Q: What does DD-PBE0 on HSE06 geometries give for the Sr_Hf-Nb_Hf complex in monoclinic hafnia (P2_1/c, #14) (charge -2, spin 1/2, about C1 symmetry, nucleus: Hf with 7 O at 2.05 to 2.24 Å, 3.39 Å from the atom with the most spin)?
A: The net spin within the atom's Voronoi cell is 0.005 electrons.

Task: estimate the DD-PBE0 on HSE06 geometries result for Au on Si's site next to Ge on Si's site in diamond cubic Si (Fd-3m) (charge 0, spin 3/2, about C3v symmetry, nucleus: Si with 4 Si at 2.35 to 2.36 Å, 6.02 Å from the atom with the most spin, mean of 3 alike) (remark: the ground state is unsure).
Answer: net spin within the atom's Voronoi cell 0.034 electrons

Task: estimate the r²SCAN on HSE06 geometries result for a vanadium-on-silicon substitution in 3C-silicon carbide (F-43m, #216) (3C polytype, charge -1, spin 1, about Td symmetry, nucleus: Si with 4 C at 1.85 to 1.90 Å, 3.09 Å from the atom with the most spin, mean of 12 alike).
Answer: net spin within the atom's Voronoi cell 0.011 electrons